Al4PAs2Sb (space group I-42m) (+3% uniaxial strain along [100], other dimensions held) was studied in HSE06, where its theoretical band gap equals 1.76 eV.

Within HSE06, Cd3ZnSe3Te (space group #6) is found to have a theoretical band gap of 1.56 eV.

Within HISS, the V-Ru compound V2Ru3 (space group #139) is found to have a theoretical band gap of 0.00 eV.

paramontroseite VO2 (biaxially strained by +2.4% in the (010) plane) was studied in optB86b-vdW+SOC, where its theoretical band gap equals 0.00 eV. Measurements on unstrained VO2 (monoclinic M1, P21/c) find a band gap of 0.7 eV (approximate, insulating phase below 68 C).

AgIn3 (space group P4/mmm) was studied in HSE06, where its theoretical band gap equals 0.00 eV.

the Ni-Cu compound Ni2Cu (space group #164) was studied in HISS, where its theoretical band gap equals 0.00 eV.

Within LDA, MgCd2AsClI2 (space group #6) (at the lattice parameters of MgZn2AsClI2) is found to have a theoretical band gap of 0.60 eV.

Within r²SCAN+SOC, FeIr3 (space group P63/mmc) (remark: not the ground state) is found to have a theoretical band gap of 0.00 eV.